With r2SCAN, we obtain for Pd3Ni4Ge4Si [Fmm2] a density of states within about 0.4 eV of the Fermi level of 0.393 states/eV per atom.
With PET-OMat-S (machine-learned potential), we obtain for Ni6TlAlN2 [P4/mmm] a formation energy of -0.10 eV per atom.
With PBEsol, we obtain for a (11-20)-oriented AlInO3 surface [R3c] (d_slab = 5.2 Å) an ionization energy of 6.46 eV.
Calculations on Cd3F2BrCl3 [Fmm2] with PBEsol yield a formation energy of -1.32 eV per atom.
Calculations on antimony on the tin site in SnCdSeTe [R3m] (substituted fraction x = 1/7) with LDA (remark: doubtful: it includes the strain energy of another functional's geometry) yield a substitution energy of 0.51 eV.
With r2SCAN, we obtain for Mg3ZnIn2 [P-62m] a lattice constant a of 5.668 Å and a lattice constant c of 4.686 Å.
Calculations on an atomically thin sheet of LiSbO2 [P4mm] (thickness of 2 layers) with LDA yield a cleavage energy of 0.39 J/m².
With HSE06@PBE, we obtain for B4P3N [P6_3mc] a theoretical band gap of 1.54 eV.
With PBE+D3(BJ), we obtain for a neutral Sn interstitial in SnSSe [P-3m1] (24-atom cell) a largest shift of a host atom of 0.274 Å.
Calculations on indium on the silicon site (site 2 of 2) in Si3CO8 [C2] (substituted fraction x = 1/12) with r2SCAN yield a net spin moment of the cell of 1 μB and a largest spin moment on one atom of 0.191 μB.
With optB88-vdW, we obtain for an atomically thin sheet of HfZrS4 [C2/m] (thickness of 2 layers) an electron affinity of 5.57 eV.
With r²SCAN+D3(BJ)-ATM, we obtain for HfZr2N3 [C2/m] a density of states within about 0.4 eV of the Fermi level of 0.304 states/eV per atom.
With optB86b-vdW, we obtain for a (10-10)-oriented hexagonal ZnS surface (d_slab = 9.8 Å) an electron affinity of 3.84 eV. Experiment gives ZnS (phase not stated) an electron affinity of 3.9 eV (300 K).
With PBEsol, we obtain for ZrTiC2 [Pmmn] a volume of 11.4 Å³ per atom.
With PBEsol, we obtain for manganese on the cobalt site in Fe5Co3 [Im-3m] (substituted fraction x = 1/12) (remark: doubtful) a density of states within about 0.4 eV of the Fermi level of 0.675 states/eV per atom.
Calculations on Ga2NP [P3m1] with r2SCAN yield a lattice constant a of 3.514 Å and a lattice constant c of 5.837 Å.
Calculations on InGa2Al3As6 [Cm] with PET-OMAD-S (machine-learned potential) yield a volume of 23.7 Å³ per atom.
With LDA, we obtain for neutral copper in an interstitial position in Ge3Si3N8 [P-6] (28-atom simulation cell, with respect to the elemental phases) (remark: doubtful: it includes the strain energy of another functional's geometry) a formation energy of 3.60 eV.
With LDA, we obtain for gallium on the tin site (site 1 of 2) in Ag2CuSn [Pmm2] (with 25% gallium) a density of states within about 0.4 eV of the Fermi level of 0.272 states/eV per atom.
With r²SCAN+D3(BJ), we obtain for neutral tungsten on the molybdenum site in MoWSe4 [P-3m1] (periodic cell with 36 atoms) a mean outward shift of the defect site's first shell of neighbours of 0.000 Å and a largest shift of a host atom of 0.004 Å.
With PBE, we obtain for an atomically thin sheet of Hf2SnS3Se3 [Cm] (thickness of 2 layers) an electron effective mass of 0.37 electron masses.
Calculations on CdHgZn2P2Cl2 [Pmm2] with PBEsol yield a lattice constant a of 4.080 Å, a lattice constant b of 8.686 Å, a lattice constant c of 5.474 Å, a density of 4.935 g/cm³, a mean distance to the nearest neighbour of 2.395 Å and a mean distance from Cl to its 2 nearest neighbours of 2.556 Å.
With LDA, we obtain for In3GaSe2S4 [P1] a formation energy of -0.60 eV per atom.
Calculations on the (010) surface of Al3PAs2 [Cc] (6.0 Å film) with PBEsol yield a mean distance to the nearest neighbour of 2.378 Å, a distance between the film's outermost nuclei of 4.491 Å and a shortest distance between two atoms of 2.330 Å.
With PBE, we obtain for a (001) film of PdAg2 (about 9 Å thick ({110} on the underlying cubic axes), with Li for the outermost Ag) a work function of 3.06 eV.
With HSE06, we obtain for a (11-20)-oriented ScAlN2 surface [P-6m2] (d_slab = 7.0 Å) an ionization energy of 3.99 eV.
Calculations on a (100)-oriented LaIrGe3 surface [I4mm] (d_slab = 6.6 Å) with PBEsol yield a work function of 4.13 eV.
Calculations on ferroelectric LiTaO3 [R3c] with PBE (remark: doubtful: it includes the strain energy of another functional's geometry) yield a formation energy of -2.68 eV per atom. Experiment gives it a formation enthalpy of -1419.2 kJ/mol (hexagonal, 298 K).
Calculations on Ca6SiGeN2 [Fm-3m] with r2SCAN yield a volume of 21.9 Å³ per atom.
With PBEsol, we obtain for the (11-20) surface of Hg2SeTe [P3m1] (11.2 Å film) an electron affinity of 4.63 eV.
With PBEsol, we obtain for As substituting for S in Sr3Sc2Cu2O5S2 [I4/mmm] (1 in 4) (remark: doubtful) a net spin moment of the cell of 0.223 μB and a largest spin moment on one atom of 0.026 μB.
With PBE, we obtain for a (010)-oriented Ni3AgZn4 surface [Cmmm] (d_slab = 18.0 Å) a work function of 4.42 eV.